{"formula": "GeSe2", "sg": "Fdd2", "case": "+2.4% biaxial strain in the (100) plane", "experimental value": "unstrained GeSe2 (amorphous): optical gap 2.1 eV (298 K)", "xc": "GLLB-SC", "calculated Eg [eV]": 2.9}
{"formula": "Sb₃Se₂S₂", "sg": "C2/m", "xc": "DFT (r2SCAN)", "mean distance d_avg of the 6 nearest atoms from the Sb site [angstrom]": 2.901}
{"formula": "ZnBi₂Te (zinc bismuth telluride)", "sg": "R3m", "case": "on the lattice of ZnSb2Te", "xc": "BEEF-vdW", "GH [GPa]": 13.50, "Young's modulus E in the Hill approximation [GPa]": 36.05, "elastic stiffness coefficient c11 [GPa]": 64.96, "elastic stiffness coefficient c12 [GPa]": 31.43, "elastic stiffness coefficient c13 [GPa]": 23.42, "elastic stiffness coefficient c33 [GPa]": 47.58}
{"formula": "TaSe2", "sg": "P-6m2", "case": "+5.4% shear strain between [1-100] and [0001]", "xc": "r²SCAN+D3(BJ)", "density of states within about 0.4 eV of the Fermi energy [states/eV per atom]": 0.637, "E(ε) − E(0) [meV atom⁻¹]": 0.454, "σ_shear [GPa]": -0.291}